Calculated properties

Th2C2Te (C2/c) by HSE => computed band gap 0.00 eV
Ag3Te2 (P-421m) by HSE => computed band gap 0.00 eV
TaV3 (Fm-3m) by r²SCAN => computed band gap 0.00 eV
Ca6MgAg2 (Immm) by r²SCAN => computed band gap 0.00 eV